Simulation summary

r²SCAN gives the recoil ejection of SiCl(NH2) from the surface of reconstructed amorphous Si3N4 with NH2 and NH, plus 3.4 HCl per nm² (outward momentum normal to the surface imparted to the entire SiCl(NH2) moiety, attached via 2 Si–N bonds with its Si lying 1.89 Å beneath the topmost atom, 1.16 nm² simulation cell, 0 K) (remark: a learned potential made the glass) an average Si-N bond length to the surface before the kick of 1.71 Å, a d(Si-N) within the group, prior to the kick of 1.73 Å, a d(Si-Cl) within the group, prior to the kick of 2.09 Å, a mean r(N-H) in the group before the kick of 1.02 Å, a total QTAIM charge of the group prior to recoil of 1.53 e and an initial Bader charge of the Si recoil atom of 3.03 e.